Computed values

crystal; symmetry; system; functional; remark; result
amorphous In-Ga-Zn-O (In:Ga:Zn = 2:2:1); -; "O atom (of a hydroxyl; neighbours In at 2.22 Å (which has 5 O), In at 2.28 Å (6 O), In at 2.42 Å (5 O); H at 0.973 Å; 0.97 Å from the defect) at interstitial H (charge +1; as a hydroxyl; nearest metals In at 2.6 Å, In at 2.8 Å, In at 2.9 Å, In at 3.0 Å and Ga at 3.1 Å)"; HSE06 on r2SCAN geometries; "such values missed their lab check; a learned potential made the glass"; "electric quadrupole coupling constant C_Q of the O-17 nucleus -5.65 MHz; asymmetry parameter of the nuclear quadrupole interaction 0.54"
monolayer H-terminated Si(111) (one H per top Si atom) after adsorbing 1.7 HCl molecules per nm²; -; reaction HCl(g) → HCl(surface, split or whole), 1.15 nm² cell; HSE06//r2SCAN+rVV10; "r2SCAN+rVV10 missed its lab check on metals; a rebuilt layer, which a real surface needn't reach"; "average reaction energy from zero to this coverage -0.11 eV; ΔEr averaged over the coverage interval starting at 0.9 nm⁻² and ending at this coverage -0.16 eV"
boron-doped wurtzite GaN (8.33% of cation sites); -; (0001) film at -3% biaxial strain, one quasi-random Ga44B4N48 cell; DFT-PBEsol; not checked against measurements; "clamped static relative permittivity perpendicular to the c axis 9.44; static dielectric tensor component ε33 at fixed strain 11.25"
a-Ta₂O₅ (4.7 OH/nm²); -; "surface O atom (bonded to H and Ta, and to Al of the adsorbate; 2.2 Å below the adsorbate-free surface's top heavy atom) beside the adsorbed product of the step O-H* + AlMe3 → O-AlMe2* + CH4, coverage 0.79 per nm²"; HSE06 ΔSCF on r2SCAN+rVV10 geometries; "its lab check passed, but had no case like this; one small patch, and a learned potential made the glass; the surface is metastable, as it has a lower form; the product may have lower forms"; "binding energy Eb of the oxygen 1s level with respect to the vacuum level of the surface without adsorbates (calibrated to one measured line) 536.60 eV; O 1s binding energy shift relative to the substrate peak 1.28 eV"
gas-phase reaction Zr(NMe2)3(OMe) → ZrH(NMe2)3 + HCHO; -; -; transition-state theory on ωB97M(2)//PBE0-D3(BJ); "not checked against measurements; the saddle lies below the separated products"; "common logarithm of the unimolecular rate coefficient in the high-pressure limit (s⁻¹), 200 °C -13.7; common logarithm of the unimolecular rate coefficient in the high-pressure limit (s⁻¹), 300 °C -9.0; common logarithm of the unimolecular rate coefficient in the high-pressure limit (s⁻¹), 400 °C -5.6"
GaN; -; gallium-site mercury (Hg_Ga), in its lowest form at each charge; hybrid DFT (HSE06); not checked against measurements; "lowest eigenvalue of the elastic dipole tensor in charge state -1, with the Fermi level at the VBM (positive for lattice expansion) 11.2 eV; intermediate principal value of the elastic dipole tensor (positive = expansive) for charge state -1, Fermi level at the VBM 11.2 eV; elastic dipole tensor, max. principal value (q = -1, EF at VBM, > 0 for expansion) 14.4 eV"
one Pt atom on free-standing 1H-MoS₂ single layer with one column of S (upper and lower) substituted by O; -; -; rev-vdW-DF2 on r2SCAN+rVV10 geometries; "the same calculation in r2SCAN+rVV10 missed its lab check; a site away from the opening is lower"; "binding energy at the most stable site, relative to the free atom (positive = bound) 2.79 eV; ΔE at the most stable site, relative to an adatom on the defect-free sheet 0.29 eV"
thermal ALD of Ni2Si on Ni-terminated δ-Ni2Si(100) (axes b < a < c) from Ni(tmeda)Cl2, then Si2Cl6, then H2; -; doses: 10 Pa for 2 s then 100 Pa for 10 s then 100 Pa for 10 s, with 5 s purges, tmeda: tetramethylethylenediamine; a mean-field microkinetic model on r2SCAN+rVV10//rev-vdW-DF2 (worse than guessing on published processes); "this model missed its lab check; growth from the precursor alone may be false; the model has no sink for the precursor's carbon, so any that stays limits growth; the precursor may be bound too weakly, as this method favours another spin; self-limited growth; the amount may depend on the film's assumed reach"; "net number of Ni atoms deposited per unit area per cycle at 200 °C 4.5 atoms/nm²; net number of Si atoms deposited per unit area per cycle at 200 °C 2.3 atoms/nm²; net number of Ni atoms deposited per unit area per cycle at 300 °C 10 atoms/nm²; net number of Si atoms deposited per unit area per cycle at 300 °C 5.2 atoms/nm²; net number of Ni atoms deposited per unit area per cycle at 400 °C 27 atoms/nm²; net number of Si atoms deposited per unit area per cycle at 400 °C 14 atoms/nm²"
GaAs; F-43m; As on Ga's site at the antiphase boundary on (110), after sliding sideways from the ideal structure, charge 0; r2SCAN (VASP); -; defect relaxation volume away from the fault, in the bulk-like region 11.0 Å3
a-HfO₂ (6.7 OH/nm²); -; "O atom (bonded to C, and to Hf of the surface; accepting an H bond from O) of intact adsorbed acetylacetone (enol), coverage 0.84 per nm²"; r2SCAN ΔSCF on r2SCAN+rVV10 geometries; "not checked against measurements; one small patch, and a learned potential made the glass"; "O 1s core-electron binding energy (CEBE) shift referenced to O attached to C in an isolated Hacac molecule -0.30 eV; initial-state part of the O 1s shift (relative to O bonded to C in gaseous Hacac) 1.02 eV; final-state (screening) part of the O 1s shift (relative to O bonded to C in gaseous Hacac) -1.32 eV"
ZrO₂:Lu (6.25 cat%) in the monoclinic P21/c phase with compensating V_O on 1.56% of sites; -; stress-free, one quasi-random Zr30Lu2O63 cell; r2SCAN+rVV10; -; "ρ 6.026 g/cc; effective frequency of the polar phonons 346 cm^-1"
the gas-phase dissociative electron attachment e⁻ + SiBrI → SiI⁻ + Br; -; -; PBE0-D3(BJ)//ωB97X-D3(BJ); not checked against measurements; thermodynamic threshold energy at 0 K 2.04 eV
4H-SiC (P63mc) with Ge on 6.25% of the Si sites (3.0×10²¹ cm⁻³); -; periodic array of neutral dopants, site beside 4 C (hexagonal), at the undoped r2SCAN lattice, site symmetry 3m, no spin-orbit coupling; HSE06 on r2SCAN geometries; "not checked against measurements; another form is close in energy, and other methods may prefer it"; "energy shift on doping of the lowest component of the split conduction band minimum -0.006 eV; spectral weight of the lowest CBM-derived level 27 %; dopant-induced shift of the second-lowest CBM sublevel 0.057 eV; spectral weight (split conduction band edge, 2nd-lowest level) 57 %; doping-induced shift of the third-lowest CBM sublevel 0.219 eV; spectral weight of the third-lowest level into which the conduction band edge splits 15 %"
hcp Co; P63/mmc; Y on Co's site; RPBE; this method missed its lab check; "formation energy change ΔE_form for a -1.5% hydrostatic change in cell volume 268 meV; formation energy change ΔE_form for a +1.5% hydrostatic change in cell volume -264 meV; formation energy shift under -2% in-plane biaxial strain on (001) 454 meV; formation energy shift under +2% in-plane biaxial strain on (001) -465 meV; ΔE^f (σ ∥ [100], ε = -1%) 64 meV; ΔE^f (σ ∥ [100], ε = +1%) -64 meV"
reaction Ru(EtCp)(dmpd)* → Ru(cyclo[C(CHCH3)CHCHCHCH])(dmpd)* + H* on Ru(0001); -; dmpd: 2,4-dimethylpentadienyl; harmonic transition-state theory on optB88-vdW//rev-vdW-DF2; the same calculation in rev-vdW-DF2 missed its lab check on barriers; "log10(k_rev/s⁻¹) at 300 °C, per site at unit coverages -12.3; log10 of the reactive sticking coefficient at 300 °C 0.0"
reaction Rh(CH2CHCH2)(CO)2(g) + 3 (CH3)2NNH2(g) → Rh(s) + 3 CH3NCH2(g) + 3 HCN(g) + 2 CO(g) + 11/2 H2(g); -; -; ωB97M-V with measured sublimation enthalpies; this method missed its lab check; reaction enthalpy at 298 K 4.01 eV
bare W(110); -; "reaction Si(nPr)(OMe)3 → C6H15O3Si* + H* (by C-H scission; Si(nPr)(OMe)3 = trimethoxy(propyl)silane), 1.13 nm² cell"; rev-vdW-DF2//r2SCAN+rVV10; "r2SCAN+rVV10 missed its lab check on barriers; the adsorbed molecule has a nearly broken bond"; activation energy from the adsorbed state 0.49 eV
low-density non-crystalline InGaZnO₄ (mass density 4.75 g/cm³); -; Ga atom (bonded to 4 O at 1.82 to 1.89 Å) (the lower in coupling of 2 such), defect-free, quenched sample 5; LAK on r2SCAN geometries; "such values missed their lab check; a learned potential made the glass"; nuclear quadrupole coupling constant C_Q of ⁷¹Ga 14.5 MHz
pristine Co(0001) compared to a-SiO₂ with a surface OH density of 4.1 per nm²; -; "initial uptake of bis(cyclopentadienyl)cobalt after the inhibitor (dimethylamino)trimethylsilane (100 Pa; a layer with a one-molecule gap in each cell wherever it stays), precursor at 10 Pa"; transition-state theory on r2SCAN+rVV10 (no better than guessing on published processes); "this method missed its lab check on sticking probabilities; first steps on ideal surfaces, not a film's selectivity; one patch of a glass that a learned potential made; the slab has a lower form; this approach missed its lab check on selectivity; uptake on Co(0001) may be too high; uptake on SiO2 may be too high"; "log10 of the uptake rate ratio of Co(0001) to SiO₂ at 150 °C 15.1; log10 of the uptake rate ratio of Co(0001) to SiO₂ at 250 °C 13.2"
intermediate in the gas-phase ligand-exchange reaction NbCl₅ + Al(CH₃)₃ → Nb(CH₃)Cl₄ + Al(CH₃)₂Cl; -; singlet, with both the old and the new bonds; PW6B95-D3(BJ)//ωB97X-D3(BJ); not checked against measurements; enthalpy at 298 K with respect to the infinitely separated reactants -85.1 kJ/mol
(100)-oriented β-ZrF₄ surface; -; reaction Zr* + 4 F* + HNMe2(g) → Zr vacancy + ZrF3(NMe2)(g) + HF(g) at a top Zr atom (originally bonded to 6 F), 1.54 nm² cell; HSE06-D3(BJ)//r2SCAN+rVV10; r2SCAN+rVV10 missed its lab check on which materials etch; ΔE_rxn per atom removed (overall reaction) 4.16 eV
isolated system of one neutral gallium atom and one neutral ruthenium atom; -; lowest electronic state found, spin-unrestricted; scalar-relativistic Hartree-Fock; unlike r2SCAN's; "net unpaired electron count at an internuclear distance of 1.4 Å 3; net unpaired electron count at an internuclear distance of 1.5 Å 3; net unpaired electron count at an internuclear distance of 1.6 Å 3; net unpaired electron count at an internuclear distance of 1.8 Å 3; net unpaired electron count at an internuclear distance of 2 Å 3"
the product complex of the gas-phase reaction HCl + Si(OH)3(Si(OH)3) → SiH(OH)3 + SiCl(OH)3; -; "singlet; second reactant: a molecular model of an oxygen vacancy, which is an Si-Si bond; surface modeled: silica"; PBE0-D3(BJ)//ωB97X-D3(BJ); not checked against measurements; enthalpy at 298 K with respect to the infinitely separated reactants -158.3 kJ/mol
4H-SiC; -; silicon-site gallium (Ga_Si), 4H polytype, charge 0, spin 1/2, on the hexagonal site of Si, about C1 symmetry, nucleus: C with 3 Si at 1.85 to 1.87 Å and 1 Ga at 2.01 Å, 3.26 Å from the atom with the most spin; r2SCAN on HSE06 geometries; -; net unpaired spin inside the atomic Voronoi polyhedron 0.095 electrons